DFT results

lanthanum platinum bismuth antimonide (La₄Pt₄BiSb₃) (space group P4̄3m)
functional: MACE-MPA-0+D3(BJ) (machine-learned potential)
V/N: 25.9 Å³ per atom